Computed values

HSEsol predicts that titanium (P6/mmm, hexagonal) (under +3.6% shear between [11-20] and [1-100]) has a density of states within about 0.2 eV of the Fermi level of 0.479 states/eV per atom, a mean Fermi velocity of 2.444 10⁵ m/s, an energy relative to the unstrained cell of 4.524 meV/atom and a shear stress of 2.588 GPa.
OFR2 predicts that intermetallic TaNbCo4Mo2 (P-4m2, tetragonal) (biaxial ε_∥ = +1%, (001) plane) has a density of states within about 0.2 eV of the Fermi level of 1.345 states/eV per atom.
GGA-PBEsol predicts that intermetallic Fe3Pd3Mn2 (Pmmm, orthorhombic) (remark: not the ground state) has a density of states within about 0.2 eV of the Fermi level of 1.049 states/eV per atom, a spin polarisation near the Fermi level of -51.73 % and a largest spin moment on one atom of 3.474 μB.
r²SCAN predicts that intermetallic TaNi7 (Fm-3m, cubic) (-1.5% axial strain in the [110] direction) has a density of states within about 0.2 eV of the Fermi level of 0.851 states/eV per atom.
GGA-PBEsol predicts that RhAs (Pnma) (+1.6% uniaxial strain along [001]) has a density of states within about 0.2 eV of the Fermi level of 0.478 states/eV per atom, an energy relative to the unstrained cell of 1.754 meV/atom and a uniaxial stress, positive in tension of 2.316 GPa.
r²SCAN predicts that Al2NiIr2CrTi2 (P-4m2, tetragonal) (in the Ti2CrIr2NiGa2 lattice) (remark: doubtful) has a density of states within about 0.2 eV of the Fermi level of 0.475 states/eV per atom, a spin polarisation near the Fermi level of -12.51 %, a largest spin moment on one atom of 2.295 μB and an orbital moment of the most magnetic element of 0.036 μB.
r2SCAN-L predicts that intermetallic LiScPdNi (F-43m, cubic) has a density of states within about 0.2 eV of the Fermi level of 0.518 states/eV per atom and a mean Fermi velocity of 4.747 10⁵ m/s.
GGA-PBEsol gives intermetallic MgIr2Ga2 (P4/mbm, tetragonal) (at 6 gigapascals) a density of states within about 0.2 eV of the Fermi level of 0.241 states/eV per atom.
GGA-PBEsol predicts that intermetallic CaLaAuZn (F-43m, cubic) has a density of states within about 0.2 eV of the Fermi level of 0.684 states/eV per atom, a mean Fermi velocity of 4.206 10⁵ m/s, a shear modulus (Hill average) of 25.13 GPa, a Young's modulus (Hill average) of 65.99 GPa, an elastic constant C11 of 86.18 GPa and an elastic constant C12 of 45.19 GPa.
BEEF-vdW predicts that intermetallic RuIrCo (P3m1, trigonal) has a density of states within about 0.2 eV of the Fermi level of 1.051 states/eV per atom, a spin polarisation near the Fermi level of -9.71 %, a largest spin moment on one atom of 1.756 μB, a magnetocrystalline anisotropy (positive for an easy axis) of 0.492 meV/atom, a magnetocrystalline anisotropy per volume (positive for an easy axis) of 5.891 MJ/m³ and an orbital moment of the most magnetic element of 0.104 μB.
WC predicts that intermetallic Rh7Sn3 (C2/m, monoclinic) (-1.5% axial strain in the [010] direction) has a density of states within about 0.2 eV of the Fermi level of 0.668 states/eV per atom.
LDA predicts that scandium rhodium platinum boride (ScRh2PtB) (P4/mmm, tetragonal) has a density of states within about 0.2 eV of the Fermi level of 0.059 states/eV per atom.
LDA gives molybdenum hafnium selenide (Mo2HfSe6) (C2/m, monoclinic) a density of states within about 0.2 eV of the Fermi level of 0.293 states/eV per atom.
WC predicts that intermetallic SrMgPt4Sn2 (R-3m, rhombohedral) has a density of states within about 0.2 eV of the Fermi level of 0.355 states/eV per atom.
r²SCAN predicts that intermetallic NbCo4Ag5 (P4/mmm, tetragonal) has a density of states within about 0.2 eV of the Fermi level of 0.512 states/eV per atom, a spin polarisation near the Fermi level of -36.96 % and a largest spin moment on one atom of 2.017 μB.
vdW-DF3-opt2 gives niobium nickel silicide (NbNiSi3) (Cmmm, orthorhombic) (-0.8% axial strain in the [001] direction) a density of states within about 0.2 eV of the Fermi level of 0.511 states/eV per atom.